When AgTaO3 (perovskite type) is measured, the density is 9.244 g/cm³ (X-ray cell volume). We ran r2SCAN+rVV10 on AgTaO3 in Cmcm and found that its density is 8.65 g cm⁻³, its decomposition energy (negative if stable) is 69 meV atom⁻¹ and its E_coh per atom is 6.22 eV/atom.